Formula  Symmetry  Case  Method  Remark  Result
Cu2CdGeTe2S2  C2  -  DFT-HSE06  -  theoretical band gap 1.04 eV
rhombohedral Li2BaY4Te6  R3m  -  DFT-r2SCAN  -  principal plasma energy ratio ħω_p,mid/ħω_p,max 1; solar-weighted absorptance of a planar surface 58 %; T_vis (daylight, 10 nm thick film) 83 %; −ε′/ε″ (633 nm) 0.00; reflectivity at 633 nm 17 %; ΔR between polarizations at 633 nm 13 points
orthorhombic Ra4Pb3Sn  Pmm2  -  DFT-r2SCAN  -  cell volume per atom 44.7 Å^3/atom
ZnHfN2  Pna21  (210) surface  DFT-r2SCAN  perhaps lowered by a distortion  E_surf 1.77 J/m²
rhombohedral MnFeAl4N6  R3m  -  DFT-r2SCAN  -  bulk modulus 193 GPa
tetragonal Na5Nd4Si4O16F  I-4  -  DFT-r2SCAN  -  cell volume per atom 13.0 Å^3/atom
Li3NiIr5Zn  Cm  -  DFT-r2SCAN  the magnetic order is undecided  magnetic moment 0.01 μB/atom
tetragonal Pd4ZnAl3  P4/mmm  -  DFT-r2SCAN  -  theoretical band gap 0.00 eV